ScGaGeSiO7 (P1) by HSE06 hybrid DFT (remark: doubtful: it includes the strain energy of another functional's geometry) → excess enthalpy over a mechanical mixture of Cm Sc2GeSiO7 and Cm Ga2GeSiO7 6.766 meV atom⁻¹